DFT results

Task: estimate the r2SCAN+rVV10 result for the reaction [C4H7O2]* + Hf(NMe2)4 → NMe2* + [C4H7O2]Hf(NMe2)3 (Hf(NMe2)4 = tetrakis(dimethylamido)hafnium) at a full inhibitor layer of butanoic acid (bound by nPrCOOH + OH* → C4H7O2* + H2O; 3.4 per nm²), less one molecule per cell, on a-SiO<sub>2</sub> (4.1 OH/nm²) (1.45 nm² periodic slab model) (remark: not checked against measurements; a higher saddle may lie on the way; an unconfirmed saddle; one patch of a glass that a learned potential made; the slab has a lower form).
Answer: transition-state energy relative to the separated reactants 0.18 eV and activation energy E<sub>a</sub> referenced to the adsorbed state 1.21 eV

Q: What does LAK on r2SCAN geometries give for an In atom (bonded to 6 O at 2.10 to 2.24 Å) in amorphous InGaZnO4 (defect-free, quenched sample 3) (remark: such values missed their lab check, which had only other elements; a learned potential made the glass)?
A: The QCC C_Q for In-115 is -141 MHz.

Task: estimate the optB88-vdW//r2SCAN+rVV10 result for the reaction AlMe3 → C3H8Al* + H* (by C-H scission; AlMe3 = trimethylaluminium) on clean Mo(110) surface (1.12 nm² periodic slab model) (remark: r2SCAN+rVV10 missed its lab check on barriers; a lower path may exist; a lower, reacted state exists).
Answer: activation energy E<sub>a</sub> referenced to the adsorbed state 0.54 eV

Q: What does r2SCAN+rVV10 give for the clean (0001) surface of ruthenium with adsorbed N,N-dimethyltrimethylsilylamine (0.99 intact molecules per nm²) (remark: this method missed its lab check)?
A: The E<sub>slab</sub>+ads − E<sub>slab</sub> − E<sub>ads</sub>,free is -1.45 eV.